First-principles data

monoclinic PtCd3Ag (space group Cm, #8) | r²SCAN | theoretical bandgap energy 0.00 eV
tetragonal YOs2Si2 (space group I4/mmm, #139), neutral osmium-on-silicon antisite defect (Os_Si), cell size N_atoms = 25 | HSEsol | DOS within ~0.4 eV of EF 0.411 states/eV per atom
cubic Ni6Zn2N (111) (space group Fm-3m, #225), thickness t = 16.6 Å | PET-OMat-S (machine-learned potential) | surface energy per unit area 1.67 J/m^2
tetragonal Co2ZnGe (space group P4/mmm, #123), copper incorporated on the cobalt sublattice (Cu_Co), site fraction 1/16 | BEEF-vdW (remark: doubtful: it includes the strain energy of another functional's geometry) | substitutional energy 0.35 eV
orthorhombic Ag2TeS (100) (space group Cmc2_1, #36), thickness t = 11.1 Å | HSE06 | theoretical lowest direct band-gap energy E_dir 1.098 eV
tetragonal CrMn2Ni (space group P4/mmm, #123) | PET-OMat-S (machine-learned potential) (remark: without LO-TO splitting) | maximum zone-center phonon frequency (no LO-TO splitting) 254 cm^-1
Ti8Si2CN3 (space group Cm) | PBEsol | V/N 12.0 Å3/atom
monoclinic CrSeI (space group P2_1/m, #11), 2D form, 1 layer thick | rVV10 (remark: doubtful) | directional harmonic mean hole mass ⟨1/mh*⟩⁻¹ 1.399 m_0
InGaAl4Sb6 (space group P1), neutral Sb vacancy (site 5 of 6), 24-atom cell, from the pure elements | r²SCAN | E_f 3.23 eV
tetragonal Cr5Rh (space group P4/mmm, #123), molybdenum incorporated on the chromium sublattice (Mo_Cr) (13-fold site), site fraction 1/20 | PBEsol | DOS within ~0.4 eV of EF 1.079 states/eV per atom | DOS spin polarization near EF 5.50 % | total magnetization of the cell 2.988 Bohr magnetons | maximum spin magnetic moment on a single atom 0.510 Bohr magnetons
tetragonal MgScPd6 (space group P4/mmm, #123), neutral magnesium-on-palladium antisite defect (Mg_Pd) (next to 8 Pd and 4 Sc), cell size N_atoms = 32 | HSE12s | DOS within ~0.4 eV of EF 0.410 states/eV per atom
orthorhombic Y6Au5Sn (010) (space group Cmmm, #65), thickness t = 15.2 Å | r²SCAN | mean NN distance 3.002 Å | height difference between the highest and lowest nuclei in the film 12.97 Å | shortest interatomic contact 2.945 Å
monoclinic NiBiF5 (space group C2/c, #15) | DSH (remark: not the ground state) | theoretical largest energy gap near the Fermi level 7.385 eV | theoretical energy of the lowest unoccupied state relative to the highest occupied state 7.385 eV | maximum spin magnetic moment on a single atom 1.869 Bohr magnetons
tetragonal BaAg2CuF8 (space group I-4, #82), neutral native copper interstitial (Cu_i), 24-atom cell, chemical potentials of the pure elements | PBEsol (remark: doubtful: the cell, or its vacuum, may be too small for this result) | E_f -1.04 eV
trigonal SrNiTeO6 (11-20) (space group P312, #149), thickness t = 7.5 Å | HSE06 | mean NN distance 1.884 Å | height difference between the highest and lowest nuclei in the film 7.145 Å | shortest interatomic contact 1.692 Å
hexagonal Ba5InAl5 (space group P-6m2, #187), neutral hydrogen in an interstitial position (H_i), cell size N_atoms = 33 | LDA | DOS within ~0.4 eV of EF 0.599 states/eV per atom
ferroelectric RDP (rubidium dihydrogen phosphate), neutral hydrogen monovacancy (V_H), cell size N_atoms = 32 | MVS | total magnetization of the cell 1.001 Bohr magnetons | maximum spin magnetic moment on a single atom 0.472 Bohr magnetons
monoclinic MgAg2SiSSe3 (010) (space group Cm, #8), thickness t = 8.1 Å | PBEsol | ionization potential 5.76 eV
rhombohedral Ta5Nb2Ni6 (space group R-3m, #166) | PBEsol | lowest zone-centre optic mode frequency (negative when imaginary) 81.66 cm^-1
monoclinic Zr8C3N2 (110) (space group C2/m, #12), thickness t = 5.6 Å | HSE06 | work function φ 3.19 eV
tetragonal CuSn4 (100) (space group P4/nbm, #125), thickness t = 12.6 Å | PBEsol (remark: doubtful: this method may have relaxed the cell to another structure than the given one) | work function φ 4.19 eV
rhombohedral HfSn2S3Se3 (space group R3, #146), neutral hafnium monovacancy (V_Hf), cell size N_atoms = 36 | r²SCAN+D3(BJ) | average outward displacement of the defect's nearest neighbors -0.023 Å | largest atomic shift in the host crystal 0.078 Å
WIr, (110) film, about 8 Å thick, with Pt for the outermost Ir | PBEsol | work function φ 4.69 eV
BaGa3Al4 (space group P4/mmm), neutral Ga vacancy (5-fold site), 32-atom cell, from the pure elements | r²SCAN+SOC (remark: doubtful: it includes the strain energy of another functional's geometry) | E_f 1.65 eV